monoclinic In₂GaSb₂As(010) surface in Cm, 9.0 Å thick by r²SCAN (remark: doubtful: it includes the strain energy of another functional's geometry) -> E_surf 0.5 J/m^2
alpha-PbO2-type tin dioxide(100) surface, 7.2 Å thick by PBE -> E_surf 1.4 J/m^2
tetragonal Ta₂V₃CN₄(110) surface in I4/mmm, 8.4 Å thick by PET-MAD-S 1.6 (machine-learned potential) -> E_surf 1.0 J/m^2
orthorhombic CoFe(010) surface in Cmmm, 8.1 Å thick by PBE -> E_surf 2.3 J/m^2
monoclinic zirconia(001) surface, 10.6 Å thick by LDA (remark: doubtful: it includes the strain energy of another functional's geometry) -> E_surf 1.8 J/m^2 [measured: ZrO2 (monoclinic, P21/c): mean surface energy = 2.9 J/m² (surface enthalpy, hydrated surface, averaged over facets, calorimetry on nanoparticles)]
tetragonal ordered Si₀.₅Ge₀.₅O₂(100) surface in P4̄2₁m, 4.4 Å thick by PBE+D3(BJ) (remark: doubtful: it includes the strain energy of another functional's geometry) -> E_surf 0.6 J/m^2
monoclinic ordered Sc₀.₇₅Al₀.₂₅N(010) surface in C2/m, 4.7 Å thick by PET-OMAD-S (machine-learned potential) -> E_surf 3.0 J/m^2
trigonal Ge₄Si₃C(112̄0) surface in P3m1, 3.7 Å thick by PET-OMat-S (machine-learned potential) -> E_surf 0.6 J/m^2
Mg2Zn3S3Se2 in R3m, (11-20) surface, 5.9 Å film by PBEsol -> E_surf 0.5 J/m^2
corundum-type In2O3 in R-3c, (0001) surface, 9.6 Å film by PBEsol+D3(BJ) -> E_surf 1.6 J/m^2
rhombohedral Li₄Ag₂InBi(112̄0) surface in R3m, 9.3 Å thick by RPBE (remark: doubtful: it includes the strain energy of another functional's geometry) -> E_surf 0.6 J/m^2
wurtzite aluminum nitride(101̄0) surface, 10.7 Å thick by PBE+D3(BJ) (remark: doubtful: it includes the strain energy of another functional's geometry) -> E_surf 2.7 J/m^2
monoclinic Pt₃S₂Se₄(010) surface in C2/m, 11.1 Å thick by LDA (remark: doubtful: it includes the strain energy of another functional's geometry) -> E_surf 1.4 J/m^2
Au3AgIn in P3m1, (11-20) surface, 6.9 Å film by PET-MAD-S 1.6 (machine-learned potential) -> E_surf 0.8 J/m^2
TiAl in P-6m2, (11-20) surface, 8.6 Å film by LDA (remark: doubtful: it includes the strain energy of another functional's geometry) -> E_surf 1.7 J/m^2
orthorhombic PtCu₅(010) surface in Cmmm, 10.8 Å thick by MACE-MPA-0 (machine-learned potential) -> E_surf 1.5 J/m^2